Calculated properties

CaLaAsSe (11-20) surface [R3m], 12.8 Å thick layer | optB88-vdW | computed E_g: 0.6 eV
intermetallic NbPt2 (100) surface [Immm], 5.6 Å thick layer | PBEsol | near-Fermi-level density of states (DOS, window half-width ≈ 0.2 eV): 1.121 states/eV per atom